Computed values

| Formula | Case | Theory | Remark | Base-10 logarithm of the reaction probability per incident gas molecule at 300 °C, if not blocked by the layer |
|---|---|---|---|---|
| the reaction Si3H8* → SiH3SiH2* + SiH3* on Si-terminated NbSi2(10-12) precovered with 6.5 Br per nm² | 1.53 nm² cell | harmonic transition-state theory on rev-vdW-DF2 | this method missed its lab check on clean surfaces' barriers; the surface itself rearranges; the layer rearranges into a higher form than its reference, and a lower one may exist; only an estimate, as no saddle converged | -22.1 |
| reaction Ru(Me-amd)2(CO)2* → Ru(Me-amd)2(CO)* + CO* on Ru(10-15) precovered with 5.9 NH per nm² | 1.69 nm² cell, Me-amd: N,N'-dimethylacetamidinate | harmonic transition-state theory on RPBE//rev-vdW-DF2 | the layer rearranges into a higher form than its reference, and a lower one may exist; the search may have missed a lower arrangement of the layer; any barrier to entering the layer is left out; may be too fast, as any rise to the separated fragments isn't counted | -28.0 |
| dissociation of adsorbed HI into adsorbed H and I on Mo(110) with 1.7 preadsorbed C6H6 per nm² | surface cell area 1.75 nm² | harmonic transition-state theory on RPBE//rev-vdW-DF2 | any barrier to entering the layer is left out | -0.8 |
| the reaction Ir(CH2CHCHCH2)(Cp)* → Ir(CH2CHCCH2)(Cp)* + H* on Ir(211) precovered with 7.7 O per nm² | 1.82 nm² cell | harmonic transition-state theory on RPBE//rev-vdW-DF2 | the barrier may be too high, as the path starts above the reactants' lowest state; may be too fast, as any rise to the separated fragments isn't counted | -22.9 |